According to HSE06, Nb on the Ta site (Nb_Ta) in orthorhombic TaIr2 [Pnma] (substituted fraction x = 1/8) has a ΔE_sub of 0.3 eV.
At the optB86b-vdW level, Cd on the Al site (Cd_Al) in tetragonal Sr3AlO4F [I4/mcm] (substituted fraction x = 1/4) (remark: doubtful: it includes the strain energy of another functional's geometry) shows a ΔE_sub of 7.8 eV.
At the vdW-DF2 level, Pd on the Ag site (Pd_Ag) (9-fold site) in hexagonal CaAg4Al6 [P-6m2] (substituted fraction x = 1/12) shows a ΔE_sub of -2.1 eV.
According to PBEsol, Hf on the Ti site (Hf_Ti) in tetragonal Ti2PdAl8 [P4/mmm] (substituted fraction x = 1/8) has a ΔE_sub of 0.0 eV.
According to PBEsol, Bi substituting for Se (next to 2 Pb and 4 Sn) in PbSnSe2 [P-1] (1 in 12) has a ΔE_sub of 1.6 eV.
At the PBEsol level, Hf on the Zr site (Hf_Zr) in hexagonal Zr3TiWSi3 [P-6c2] (substituted fraction x = 1/12) shows a ΔE_sub of 0.1 eV.
According to PET-OMat-S (machine-learned potential), Zn on the Mg site (Zn_Mg) in tetragonal BaCaMg [I4mm] (substituted fraction x = 1/9) has a ΔE_sub of -0.2 eV.
According to PBEsol, Pb on the Hf site (Pb_Hf) (next to 2 C and 4 N) in tetragonal Hf3CN2 [P4/mmm] (substituted fraction x = 1/24) has a ΔE_sub of 7.8 eV.
According to r2SCAN, Zr on the La site (Zr_La) in tetragonal LaIrAl3 [I4mm] (substituted fraction x = 1/5) has a ΔE_sub of 1.0 eV.
According to MACE-MPA-0 (machine-learned potential), Re on the Si site (Re_Si) in thortveitite-type Lu2Si2O7 (substituted fraction x = 1/6) has a ΔE_sub of 6.9 eV.
According to r2SCAN, Ag on the Fe site (Ag_Fe) (next to 4 B, 8 Co, 1 Fe and 2 Ni) in orthorhombic Fe3Co4NiB4 [Cmm2] (substituted fraction x = 1/9) has a ΔE_sub of 2.8 eV.
According to MACE-MPA-0 (machine-learned potential), Mn on the Ti site (Mn_Ti) (site 2 of 3) in trigonal Ti10Ge7 [P-31m] (substituted fraction x = 1/20) has a ΔE_sub of 1.3 eV.
According to optB88-vdW, W substituting for Ta in KLa2TaO6 [R3] (1 in 4) (remark: doubtful: it includes the strain energy of another functional's geometry) has a ΔE_sub of 3.5 eV.
According to N12, Sn substituting for Se in stannite Cu2ZnGeSe4 [I-42m] (1 in 16) (remark: doubtful: it includes the strain energy of another functional's geometry) has a ΔE_sub of 2.0 eV.
According to r2SCAN, Ag substituting for Sn (site 1 of 2) in MgPbSnS3 [P3m1] (1 in 8) has a ΔE_sub of 0.3 eV.
At the r2SCAN+D3(BJ) level, Bi on the Ge site (Bi_Ge) (8-fold site) in orthorhombic La2ScRh4Ge3 [C222] (substituted fraction x = 1/9) (remark: doubtful: it includes the strain energy of another functional's geometry) shows a ΔE_sub of 0.5 eV.
At the r2SCAN level, P substituting for N (site 1 of 4) in GeSiN2O [Pc] (1 in 16) (remark: doubtful: the cell isn't fully relaxed) shows a ΔE_sub of 3.8 eV.
According to PBEsol, Hf on the Yb site (Hf_Yb) (9-fold site) in orthorhombic Yb5Ag3 [Fmmm] (substituted fraction x = 1/20) (remark: doubtful) has a ΔE_sub of 1.4 eV.
At the r2SCAN level, Pb on the Sn site (Pb_Sn) in a sheet of SnPt2Se6 (substituted fraction x = 1/4) shows a ΔE_sub of 0.9 eV.
At the AM05 level, Al substituting for Zn in Mg5AgZn2 [Fmmm] (1 in 8) (remark: doubtful: it includes the strain energy of another functional's geometry) shows a ΔE_sub of 0.5 eV.
At the r2SCAN level, Li on the Ag site (Li_Ag) (next to 3 In and 6 Sr) in trigonal SrAgIn [P31m] (substituted fraction x = 1/9) shows a ΔE_sub of 0.4 eV.
According to SevenNet-l3i5 (machine-learned potential), Fe on the Mn site (Fe_Mn) in tetragonal Sc2TiMnSi2 [P-4m2] (substituted fraction x = 1/4) has a ΔE_sub of -0.2 eV.
According to r2SCAN, B substituting for C (next to 3 Hf and 3 Nb) in HfTaNb2C4 [R3m] (1 in 16) has a ΔE_sub of 0.6 eV.
At the HSE06 level, Ba on the Sr site (Ba_Sr) (9-fold site) in tetragonal Sr3Cu2O7 [I4/mmm] (substituted fraction x = 1/12) shows a ΔE_sub of 0.4 eV.